Calculated properties

| formula | system | theory | remark | adsorption energy before reaction (negative if bound) [eV] |
|---|---|---|---|---|
| α-cristobalite SiO2(101) with 4.9 single silanols per nm² | reaction O-AlMe2* + O3 → O-AlMe(OOOMe)* (oxidant's insertion; following O-H* + AlMe3 → O-AlMe2* + CH4; the grafted Al is bonded to one O and one OH of the surface), 1.63 nm² cell | RPBE//r2SCAN+rVV10 | not checked against measurements; the surface has already gained unpaired spins | -0.43 |